Calculated properties

[r²SCAN] Ti6PdGe2 (P-62m, no. 189): shear modulus G = 67.8 GPa, Young's modulus E = 174 GPa, Poisson coefficient = 0.28, volumetric mass density = 6.04 g/cm3, incompressibility K = 132 GPa, universal anisotropy index (5G_V/G_R + K_V/K_R − 6) = 0.42
[r2SCAN+rVV10] Ba2GeTe2F2 (P-4m2, no. 115) (remark: elastically unstable): volumetric mass density = 5.28 g/cm3
[r²SCAN] HfTaMo2 (P4/mmm, no. 123): volume = 17.4 Å3/atom
[HSE06] Y2Ag3ScTe6 (C2/m, no. 12): calculated band gap E_g = 1.17 eV
[r2SCAN+rVV10 shifted to the HSE06 gap] ordered Na0.5Li0.5BaBr3 (P2_1/c, no. 14): absorption threshold for vertical transitions at α = 1 μm⁻¹ = 5.95 eV, calculated energy difference ΔE (absorption onset minus band gap) = 0.08 eV, absorption threshold for vertical transitions at α = 10 μm⁻¹ = 6.35 eV, direct contribution to the absorption coefficient at 589 nm = 0.00 per μm, theoretical maximum power conversion efficiency of a 0.5 μm thick solar cell from direct absorption = 0.0 %
[r²SCAN] TaAu5 (P4/mmm, no. 123): volume-normalized absorption cross section of a small nanosphere in water (400–700 nm) = 21 μm²/μm³, volume-normalized absorption cross section of a small nanosphere in water (700–1350 nm) = 3.4 μm²/μm³
[r²SCAN] Ca2HfTiN4 (P2/m): first-order pressure coefficient of the electronic gap = -7.9 meV/GPa, calculated hydrostatic deformation potential of the gap (dE_g/dlnV) = 1.46 eV, calculated slope of the minimum direct gap vs. ln(V/V_0) = 1.46 eV, incompressibility K = 186 GPa
[r²SCAN] PbAlSbO6 (P-31c, no. 163): ab-plane hole mass = 17 m₀, c-axis hole mass m_h,c = 2.5 m₀